First-principles data

Crystal & Case & Theory & Remark & Lower estimate of log10 of the relative uptake rate, Cu(100) vs. SiO$_{2}$, at T = 250 °C & Lower estimate of log10 of the relative uptake rate, Cu(100) vs. SiO$_{2}$, at T = 350 °C \\
\hline
clean Cu(100) vs. amorphous SiO$_{2}$ with 4.1 OH/nm² & initial uptake of tetrakis(ethylmethylamido)hafnium with no inhibitor, precursor pressure at the surface 10 Pa & transition-state theory on optB88-vdW//r²SCAN+rVV10 (no better than guessing on published processes) & r2SCAN+rVV10 missed its lab check on sticking probabilities; first steps on ideal surfaces, not a film's selectivity; one patch of a glass that a learned potential made; the limits are for a further step that takes 1 s or no time; the slab has a lower form; this approach missed its lab check on selectivity; uptake on Cu(100) may be too high; uptake on SiO2 may be too high & -1.1 & -2.4 \\